First-principles data

r2SCAN gives interstitial H atom in the vicinity of the a-SiO2/a-InGaZnO4 interface (depth of 5.7 Å in amorphous SiO2 from interface 1, 1 O neighbor(s) in charge state +1, 1 Si neighbor(s) in charge state -1) (remark: one site in one model; one charge is only metastable; its depth differs with its charge; the same calculation in HSE06 missed its lab check) a +1/0 trap level above the valence band edge of amorphous InGaZnO4 of 3.73 eV.
TASK predicts that a-HfO2/a-InGaZnO4 interface with a nearby oxygen vacancy (1.0 Å from interface 1 on the amorphous InGaZnO4 side) (remark: one site in one model; one charge is only metastable; includes a wider rearrangement of the stack; a lower structure may be missing; the same calculation in HSE06 missed its lab check) has a +2/+1 trap level above the valence band edge of amorphous InGaZnO4 of 3.79 eV.
TASK gives V_O + H near the interface of a-Al2O3 on a-InGaZnO4 (2.0 Å from interface 1 on the amorphous Al2O3 side) (remark: one site in one model; the passivant doesn't stay bonded at the defect; includes a wider rearrangement of the stack; its depth differs with its charge; the same calculation in HSE06 missed its lab check) a +3/+1 trap level above the valence band edge of amorphous InGaZnO4 of 2.30 eV.